Compound, Space group, Case, Method, Remark, Defect formation energy [eV]
Al2TaNbO8, Cm, "neutral O vacancy (site 4 of 8), 36-atom cell, from the pure elements", LDA, doubtful: it includes the strain energy of another functional's geometry, 6.97
ZrNbCN, P4/mmm, "neutral zirconium monovacancy, under +3.6% of biaxial strain in the (001) plane (on the ordered crystal's own axes), 32-atom cell, from the pure elements", PET-OMAD-S (machine-learned potential), -, 4.71